Computed values

ZrTa5C6 [C2/m], dilute F solute by r²SCAN → solution energy of F on the C site -2.30 eV, solution energy of F on the C site at saturation 2.29 eV, volume change per F atom substituting for C 5.2 Å3
C3NbTi2 [Pnma, orthorhombic], dilute F solute by r²SCAN → solution energy of F on the C site -4.28 eV, solution energy of F on the C site at saturation 0.16 eV, volume change per F atom substituting for C 3.7 Å3